Computed values

[ωB97M-V//ωB97X-D3(BJ)] addition VOCl3(g) + SiH4(g) → V(SiH3)(OH)Cl3(g): Eckart tunneling factor at the highest transition state (100 °C) = 6.4, Eckart tunneling factor at the highest transition state (200 °C) = 2.7, Eckart tunneling factor at the highest transition state (300 °C) = 1.9, Eckart tunneling factor at the highest transition state (400 °C) = 1.6
[RPBE at r2SCAN's lattice] indium gallium zinc oxide InGaZnO4 (P2/m, no. 10), O–Al complex (O_{i}–Al_{Zn}), Ga and Zn ordered in rows, charge -1, C1 symmetry, local vibrational mode: the 3rd highest of 5 found about its light atoms, mostly of atoms other than the defect's O and Al (remark: its lab check passed, but had no case like this; further local modes may be missing): harmonic wavenumber (84-site cell, one k-point) = 782 cm-1
[harmonic transition-state theory on r2SCAN+rVV10//rev-vdW-DF2] SiClN(C(CH3)(NCH3))(CH3)* → SiN(C(CH3)(NCH3))(CH3)* + Cl* on the Ni/Si-terminated NiSi(111) surface (remark: the same calculation in rev-vdW-DF2 missed its lab check on barriers; the surface itself rearranges): log10 of the forward rate constant in s⁻¹ (200 °C) = 12.3, log10 of the forward rate constant in s⁻¹ (300 °C) = 12.5, log10 of the forward rate constant in s⁻¹ (400 °C) = 12.6, log10 of the backward rate constant in s⁻¹ (300 °C, per site at unit coverages) = 1.8
[RPBE//r2SCAN+rVV10] clean Ru(0001) surface, reaction SiH3(NiPr2) → SiH3* + NiPr2* (SiH3(NiPr2) = (diisopropylamino)silane), surface cell area 1.01 nm² (remark: not checked against measurements): reaction energy (from the separated reactants to the adsorbed products) = -1.13 eV